the gas-phase abstraction MoCp2Cl2 + H → MoCp2Cl + HCl
functional: PW6B95-D3(BJ) on a saddle from the learned potential OrbMol-v2
remark: not checked against measurements; DFT didn't confirm this saddle
TS electronic energy relative to isolated reactants (doublet surface): 22.5 kJ mol⁻¹

vapor-phase ligand metathesis of MoH₂(O)Cl₂ with SiH₄ giving MoH₃(O)Cl and SiH₃Cl
functional: PBE0-D3(BJ) on a saddle from the learned potential OrbMol-v2
remark: not checked against measurements; DFT didn't confirm this saddle
electronic energy of the singlet transition state relative to the separated reactants: 64.7 kJ mol⁻¹